DFT results

DFT-r2SCAN predicts that Zr segregant at the coincidence interface between Mo(110) and β-Si3N4(0001) (area per solute 1.05 nm², supercell with 15:2 surface cells, rotation angle 19.5°, in-plane strains in Si3N4 of 3.6% and 1.5%) (remark: not checked against measurements; an idealized interface, with no sites tried inside the Si3N4; the fracture surfaces are metastable) has a solute segregation energy to the free Mo fracture surface relative to a substitutional site in bulk Mo (negative if bound) of -1.12 eV.

DFT (LDA) gives polar orthorhombic ZrO2 (space group Pca2_1) with 3.12% of the cations replaced by Si and 3.12% by Ti (fully relaxed, single Zr30SiTiO64 SQS) (remark: not checked against measurements; the polar phase is strongly distorted) an a of 5.204 Å, a cell parameter b of 5.016 Å and a lattice constant c of 5.026 Å.

r²SCAN on r²SCAN+rVV10 geometries predicts that a Cl atom (bonded to Nb; Cl-Nb 2.27 Å) of intact adsorbed NbCl5 on (OH + H)/Si(100)-(2×1) (one pair per dimer, all OH on one side of the row) (areal coverage of 0.85 per square nanometer) (remark: the surface is metastable, as it has a lower form) has a ground-state Bader charge of Cl of -0.46 e.

HSE06 (partly with r²SCAN force constants) + T-matrix and Boltzmann transport predicts that Cu in an interstitial position (Cu_{i}) in corundum-type gallium sesquioxide (1×10²⁰ cm⁻³ of defects in the +1 charge state, neglecting phonon-carrier scattering) (remark: the same calculation in r2SCAN missed its lab check on dopants that give free carriers; the defect's scattering is probably a little low; rough, as an atom is too loosely held to be harmonic) has an average phonon-defect scattering rate at 1.5 THz of 4.5 ns⁻¹, an average phonon-defect scattering rate at 2 THz of 38 ns⁻¹, an average phonon-defect scattering rate at 3 THz of 120 ns⁻¹, an average phonon-defect scattering rate at 4 THz of 91 ns⁻¹, an average phonon-defect scattering rate at 6 THz of 92 ns⁻¹ and an average phonon-defect scattering rate at 8 THz of 140 ns⁻¹.

PBEsol at r²SCAN's lattice predicts that a C dopant on an O site (CO) in polar orthorhombic hafnium(IV) oxide [Pca2_1, #29] (defect charge +1, O site with CN = 4, C1 point symmetry) has a bond length r(C–O) in the defect centre of 1.440 Å.

RPBE on r²SCAN geometries predicts that vacancy-mediated Rh diffusion in TiAlN2 [I4_1/amd, #141] (alloy with ordered site occupancy, diffusing atom at a N lattice site, forming a pair with a missing N atom) (remark: not checked against measurements; activation energies built on it missed their lab check) has an Em (3D) of 3.32 eV and an energy of the highest solute–vacancy exchange transition state above the lowest-energy solute–vacancy pair of 0.84 eV.

r²SCAN+rVV10 gives a surface Al atom (bonded to 6 Al, and to F of the adsorbate; 0.3 Å above the adsorbate-free surface's top heavy atom) beside reacted SF6 (split into F3S (with no bond to the surface) and 3 × F (on Al)) on adsorbate-free Al(111) (areal coverage of 0.91 per square nanometer) (remark: other products may be lower) a smallest bonded Al–Al distance of 2.82 Å, a largest bonded Al–Al distance of 2.86 Å and a d(Al–F_ads) of 1.68 Å.

rev-vdW-DF2 predicts that an ordered monolayer of the alkyne C12H5F17 (R-C≡CH → RCC* + ½ H2, R = 1H,1H,2H,2H-perfluorodecyl) on bare TiN(100) (3.2 molecules per nm², 2 per cell) (remark: this kind of calculation missed its lab check) has a film thickness from the topmost atom of the uncoated substrate to the topmost atom of the monolayer, ignoring hydrogen of 14.7 Å.